First-principles data

compound	symmetry	system	theory	remark	result
YPdPb	P-62m	structure optimized with r2SCAN	r2SCAN + Boltzmann transport with a constant mean free path	not checked against measurements	transverse orbital magnetoresistance Δρ/ρ (averaged over three axes, with field times mean free path at 100 T nm) 1.4 %; transverse orbital magnetoresistance Δρ/ρ (averaged over three axes, with field times mean free path at 1000 T nm) 43 %; longitudinal orbital magnetoresistance Δρ/ρ (averaged over three axes, with field times mean free path at 100 T nm) 0.53 %; longitudinal orbital magnetoresistance Δρ/ρ (averaged over three axes, with field times mean free path at 1000 T nm) 16 %
vacancy-compensated Mg-doped Pca2₁ ZrO2, Mg on 3.12% of cation sites and vacancies on 1.56% of O sites	-	(001) layer under equibiaxial strain of -3%, one Zr31MgO63 special quasi-random cell, domain-wall-free switching through Pbcm with oxygen displaced across the cation layers	r2SCAN+rVV10	not checked against measurements	switching barrier 89.1 meV per formula unit; energy of the reversed state relative to the start, with the dopants left in place -0.1 meV per formula unit; spontaneous polarization (half the charge switched along c) 63.1 μC/cm²
OSG network (SiCOH) of composition Si22C22O33H66 with as many CH3 groups as silicon atoms	-	reaction Si-O + HF → Si-F + H-O of one molecule with one Si-O bond, at one 1.63 Å bond picked as typical, with the attacked Si bonded to 3 O and 1 C, and the leaving O to 2 Si at an angle of 133° to the bond, before the molecule comes	r2SCAN+rVV10	the glass is a bond-switching model	Bader charge of the attacked Si 3.15 e; Bader charge of the leaving O -1.64 e
gas-phase reaction SiH2(NEt2)2 → SiH(NEt2) + HNEt2	-	-	PBE0-D3(BJ)	not checked against measurements	activation enthalpy at 298 K (one step) 266.8 kJ/mol; activation entropy at 298 K and 1 bar (one step) -8 J/(mol K)